According to r2SCAN50, Sr2SnI6 in C2/m (+3% biaxial strain in the (001) plane, other dimensions held) has a calculated E_gap of 5.09 eV.

According to DD-PBE0, Sr2SiF8 in C2/m has a calculated E_gap of 12.54 eV.

At the HSE06 level, trigonal NbHfAlO6 in P-31c, No. 163 shows a calculated E_gap of 3.83 eV.

According to PBEsol, YGaF6 in Fm-3m (+2% biaxial strain in the (001) plane) has a calculated E_gap of 6.37 eV.